Simulation summary

Compound & Space group & Case & Method & Median phonon MFP for thermal transport [nm] & Median phonon group velocity (heat-carrying modes) [km/s] & Median lifetime of heat-carrying phonons [ps] \\
\hline
HgWO₄ & C2/c, monoclinic & 300 K & DFT-r2SCAN & 18 & 1.8 & 10 \\